{"formula": "Ba3PON3", "sg": "#198", "xc": "hybrid DFT (HSE06)", "computed band gap [eV]": 3.50}
{"formula": "Al3Ag2Li3Se6Br2", "sg": "#217", "xc": "r²SCAN+rVV10", "computed band gap [eV]": 2.71}
{"formula": "WBaS4", "sg": "#142", "case": "(1 0 1) facet", "xc": "r²SCAN+rVV10", "ionization potential [eV]": 6.08}
{"formula": "Ta3MoS8", "sg": "P63/mmc", "xc": "r²SCAN+rVV10", "remark": "the magnetic order is undecided", "largest atomic moment [μB]": 0.25, "magnetisation [T]": 0.05, "size of the spin polarisation at Fermi level [%]": 67}
{"formula": "Ga2CuCa2As3", "sg": "#187", "xc": "r²SCAN+rVV10", "bulk modulus [GPa]": 67}
{"formula": "Au2Zr4C3", "sg": "#123", "xc": "DFT (r2SCAN)", "volume [Å³ per atom]": 15.4}
{"formula": "TiZnCuKSe3S", "sg": "#1", "xc": "DFT (r2SCAN)", "bulk modulus [GPa]": 19}
{"formula": "GdRu15RhGe15", "sg": "R3", "case": "(02-21) surface", "xc": "DFT (r2SCAN)", "surface energy [J/m²]": 1.57}
{"formula": "chromium ferrite", "sg": "#91", "xc": "r²SCAN+U", "energy above competing phases [meV/atom]": 10}
{"formula": "La2BaSbTe2", "sg": "#164", "xc": "r²SCAN+rVV10", "shear modulus [GPa]": 27, "Young's modulus [GPa]": 69}
{"formula": "Ca6Br2O12", "sg": "#2", "xc": "hybrid DFT (HSE06)", "computed least direct gap [eV]": 3.30}
{"formula": "Zn5Se4F2", "sg": "I41/amd", "xc": "hybrid DFT (HSE06)", "computed band gap [eV]": 2.82}